Calculated properties

Q: What does r²SCAN give for Mg8In2Sn in C2/m?
A: The volume-specific absorption cross-section σ_abs/V of a small sphere in H₂O (400–700 nm) is 6.5 μm²/μm³ and the volume-specific absorption cross-section σ_abs/V of a small sphere in H₂O (700–1350 nm) is 2.0 μm²/μm³.

Q: What does r²SCAN give for Au4InSn3 in P2/c?
A: The ρ × λ (worst axis) is 9.70 ×10⁻¹⁶ Ω m².

Q: What does r²SCAN give for CdZn2(BO3)2 in P1?
A: The me* (DOS) is 0.41 m0, the Nc at 300 K is 6.6e+18 cm⁻³, the spacing of the two lowest CBs is 3.18 eV, the hole eff. mass is 2.1 m0, the hole density-of-states effective mass is 2.7 m0 and the effective density of states in the valence band at 300 K is 1.1e+20 cm⁻³.

Task: estimate the r²SCAN+rVV10 result for Cs2IrOCl5 in Cmcm.
Answer: rate of change of the band gap with pressure -31.5 meV/GPa, calculated ∂Eg/∂(ln V) 0.60 eV, calculated logarithmic volume derivative of the minimum direct bandgap 0.60 eV, normalized volume derivative of the magnetic moment, (V/M)(dM/dV) 0.07 and bulk modulus of elasticity 19.0 GPa

Q: What does r²SCAN give for SrAg3Al2 in Cmcm?
A: The formation energy per atom is -0.3 eV atom⁻¹.

Task: estimate the r²SCAN result for intermetallic LaYCu in I4mm.
Answer: free-carrier plasma frequency 3.07 eV, square root of the mean-square Fermi velocity 3.02 ×10⁵ m/s, figure of merit ρ0λ 17.9 ×10⁻¹⁶ Ω m², minimum unscreened plasma frequency 2.20 eV, largest intraband plasma frequency 3.42 eV and best-axis ρλ 15.0 ×10⁻¹⁶ Ω m²

Q: What does r²SCAN+rVV10 give for Rb3VO3S in R3c?
A: The me* (DOS) is 9.7 m0, the Nc at 300 K is 7.6e+20 cm⁻³, the spacing of the two lowest CBs is 0.00 eV, the hole eff. mass is 21 m0, the hole density-of-states effective mass is 21 m0 and the effective density of states in the valence band at 300 K is 2.5e+21 cm⁻³.

Task: estimate the r²SCAN result for intermetallic HfRuIrIn in F-43m.
Answer: C11 341 GPa, C12 152 GPa and C44 125 GPa

Task: estimate the r²SCAN result for AgH4F5 in I41/a.
Answer: r²SCAN energy gap without spin-orbit interaction 3.50 eV

Q: What does r²SCAN give for magnesium nickel boride (Mg8Ni4B) in Fd-3m?
A: The spectral reflectance R(λ) at 450 nm is 65 %, the spectral reflectance R(λ) at 550 nm is 69 %, the spectral reflectance R(λ) at 633 nm is 67 % and the spectral reflectance R(λ) at 650 nm is 66 %.

Q: What does r²SCAN+rVV10 give for CsAcHgTe3 in Cmcm?
A: The volume per atom is 41 Å³ per atom.

Q: What does r²SCAN give for cobalt manganese telluride (CoMn2Te4) in Fd-3m?
A: The density of states at the Fermi level with spin-orbit coupling is 0.49 per eV per atom.

Q: What does r²SCAN shifted to the HSE06 gap with spin–orbit coupling give for lanthanum bismuth selenide (LaBi3Se6) in P21/m?
A: The calculated blueshift of the absorption onset from the bandgap is 0.23 eV, the E_onset (direct absorption, α = 10/μm) is 1.63 eV, the direct optical absorption coefficient α at λ = 589 nm is 25 per μm and the theoretical maximum power conversion efficiency of a 0.5 μm thick solar cell from direct absorption is 22.8 %.

Q: What does r²SCAN give for yttrium platinum boride (YPt2B) in P6222?
A: The formation energy per atom is -1.1 eV atom⁻¹.

Q: What does r²SCAN give for silver copper antimonide (Ag2CuSb) in P4/mmm?
A: The volume-specific absorption cross-section σ_abs/V of a small sphere in H₂O (400–700 nm) is 15 μm²/μm³ and the volume-specific absorption cross-section σ_abs/V of a small sphere in H₂O (700–1350 nm) is 7.3 μm²/μm³.

Task: estimate the r²SCAN+U+rVV10 result for thallium silver manganese bromide (TlAgMnBr5) in C2/c.
Answer: volume per atom 30 Å³ per atom